First-principles data

the gas-phase dissociation AlF3(NHMe2) → AlF3 + HNMe2 was studied in B2GP-PLYP-D3(BJ)//ωB97X-D3(BJ) (remark: not checked against measurements), where its ΔE_diss(0 K) equals 1.94 eV.